Calculated properties

formula  space group  case  theory  remark  result
ScHfNi(001) surface  No. 62  t_film = 15.3 Å  r2SCAN+rVV10  -  surface energy 2.0 J/m²
Ti2CrIr  Fm-3m  (110) surface, 8.6 Å film  r2SCAN+rVV10  -  density of states within about 0.2 eV of the Fermi level 0.726 states/eV per atom; spin polarisation near the Fermi level -44.64 %; largest spin moment on one atom 3.614 μB
Mg2Cd3Hg3Se2Te6  No. 1  -  PBEsol+D3(BJ)  doubtful: it includes the strain energy of another functional's geometry  formation energy -0.3 eV per atom
Nb5Se2  I4/mmm  Ta substituting for Nb (8-fold site), 1 in 25  optPBE-vdW  -  density of states within about 0.4 eV of the Fermi level 0.738 states/eV per atom
La2AuGe(110) surface  No. 225  t_film = 10.5 Å  optPBE-vdW  doubtful: it includes the strain energy of another functional's geometry  surface energy 0.8 J/m²
LuPdSn  No. 157  -  HISS  -  density of states within about 0.4 eV of the Fermi level 0.312 states/eV per atom
Sc3Ru2IrAl3  No. 189  V_Sc^{×}, 27-atom simulation cell, with respect to the elemental phases  SOGGA  -  formation energy 3.8 eV
CaIrGa4  No. 51  -  PET-MAD-S 1.6 (machine-learned potential)  -  bulk modulus 79 GPa
Ge2Sb4STe7  No. 8  -  HSE12s  -  theoretical gap between filled and empty levels 0.087 eV
E-phase TiNiSi  -  -  HSE06  -  density of states within about 0.4 eV of the Fermi level 0.230 states/eV per atom
Tl2ZrBr6  -  (001) film, about 12 Å thick (on the ordered crystal's own axes)  PBEsol  -  theoretical band gap 2.5 eV
VCr8(100) surface  No. 139  t_film = 17.0 Å  PBEsol  -  theoretical band gap 0.0 eV
TaNbMo2C3  No. 160  -  v2-sregTM  -  density of states within about 0.4 eV of the Fermi level 0.510 states/eV per atom
BaCa2Au2(110) surface  No. 36  t_film = 8.3 Å  PET-MAD-S 1.6 (machine-learned potential)  -  surface energy 0.7 J/m²
Rh4PtAl5  No. 123  V_Rh^{×} (site 1 of 2), 40-atom supercell  LAK  -  density of states within about 0.4 eV of the Fermi level 0.302 states/eV per atom
V5O12  No. 1  v_V^{×} (site 4 of 5), 34-atom supercell  PBEsol  doubtful: the cell, or its vacuum, may be too small for this result  net spin moment of the cell 3 μB; largest spin moment on one atom 1.682 μB
PtAu3  No. 47  Pt_Au^{×} (next to 8 Au and 4 Pt), supercell size: 32 atoms, chemical potential limit: Pt-rich  r2SCAN+SOC  doubtful: it includes the strain energy of another functional's geometry  formation energy 0.2 eV
LaTi2Ga4  -  (100) slab, roughly 14 angstroms thick, using the ordered phase's crystallographic axes  r2SCAN  -  work function 4.3 eV
TiWGe4  F222  -  r2SCAN  -  lattice constant a 4.884 Å; lattice constant b 8.713 Å; lattice constant c 8.734 Å; density 9.332 g/cm³; mean distance to the nearest neighbour 2.582 Å; shortest distance between two atoms 2.560 Å
V2W5C2N5  P3m1  -  HSE12s  -  density of states within about 0.4 eV of the Fermi level 0.261 states/eV per atom
K2MnCl4Br2(101) surface  No. 139  t_film = 11.3 Å  r2SCAN+rVV10  doubtful: it includes the strain energy of another functional's geometry  surface energy 0.2 J/m²
Hg3SSe2(010) surface  No. 9  t_film = 6.4 Å  r2SCAN  -  mean distance to the nearest neighbour 2.544 Å; distance between the film's outermost nuclei 4.790 Å; shortest distance between two atoms 2.491 Å
Ni2B  No. 140  Ta_Ni, site fraction 1/16  PET-OMat-S (machine-learned potential)  -  substitution energy 0.3 eV
PdNi2  P-3m1  -  vdW-DF2  -  density of states within about 0.2 eV of the Fermi level 1.604 states/eV per atom; spin polarisation near the Fermi level -67.18 %; largest spin moment on one atom 0.681 μB
Ca4PdAu2Ag(11-20) surface  No. 166  t_film = 12.6 Å  r2SCAN  -  work function 2.9 eV
Pb2ZrTiO6  No. 160  Au_Pb (site 2 of 2), site fraction 1/8  optB86b-vdW  doubtful: it includes the strain energy of another functional's geometry  substitution energy 4.3 eV
hexagonal YH3O3(0001) surface  No. 176  t_film = 8.7 Å  HSE06  -  ionization potential 6.4 eV
H2V2O5(100) surface  No. 12  t_film = 17.9 Å  r2SCAN  -  density of states within about 0.2 eV of the Fermi level 0.334 states/eV per atom; spin polarisation near the Fermi level 100 %; largest spin moment on one atom 1.056 μB
FeGe2  -  (100) film, about 9 Å thick, with Pb for the outermost Ge  HSE06  -  theoretical band gap 0.0 eV
La3HfBi5  P63/mcm  Pb substituting for Bi (7-fold site), 10% Pb  MGGAC  -  density of states within about 0.4 eV of the Fermi level 0.352 states/eV per atom
Na2CdSnCl6  R3  I substituting for Cl (site 1 of 2), 1 in 24  PBEsol  -  substitution energy 0.8 eV
IrRh2  -  (001) slab, with a thickness of about 11 Å  OFR2  -  theoretical band gap 0.0 eV